When γ-InSe (R3m) with Cl on 3.12% of the Se sites (5.3×10²⁰ cm⁻³) (bulk layered crystal, periodic array of neutral dopants, site beside 3 In (in its layer's upper half, along z), at the undoped r2SCAN+rVV10 lattice, no spin-orbit coupling) is calculated with LAK on r2SCAN+rVV10 geometries (remark: the same calculation in HSE06 missed its lab check; the sampled k-points may miss some valleys), the optical effective mass of the electrons is 0.376 m_e and the unscreened plasma energy is 1.39 eV.

When hydrogen-doped α-Ga$_{2}$O$_{3}$, R-3c, with H substituting for 1.04% of the O atoms (6.5×10²⁰ /cm³) (regularly spaced neutral dopants, constrained to the pristine r2SCAN cell, no SO coupling) is calculated with TASK on r2SCAN geometries (remark: the same calculation in HSE06 missed its lab check), the optical effective mass of the electrons is 0.451 m_e and the unscreened plasma energy is 1.41 eV.

We ran TASK on r2SCAN+rVV10 geometries on R3m γ-InSe with 2% Br_Se (Br concentration 3.4×10²⁰ cm⁻³) (bulk layered structure, periodic neutral dopants, site beside 3 In in the upper half of the layer (along z), host r2SCAN+rVV10 lattice, Wyckoff site symmetry 3m, SOC off) (remark: the same calculation in HSE06 missed its lab check; another form is close in energy, and other methods may prefer it; the sampled k-points may miss some valleys) and found that its optical effective mass of the electrons is 0.384 m_e and its unscreened plasma energy is 1.10 eV.